Crystal & Symmetry & System & Functional & Remark & Result \\
\hline
an extra Ge atom in amorphous SiO2 & - & charge 0, mean over cells' lowest sites & r2SCAN & this method missed its lab check; a learned potential made the glass & nearest-neighbor distance of Ge 1.81 Å \\
titanium (Ti) & P6$_3$/mmc, No. 194 & Ge_Ti at the (0001) I2 stacking fault & r2SCAN & this method probably overstates the magnetism & d$_{NN}$(Ge), site closest to fault plane 2.843 Å; nearest-neighbor distance of Ge far from the fault 2.823 Å; defect relaxation volume away from the fault, in the bulk-like region -5.0 Å3 \\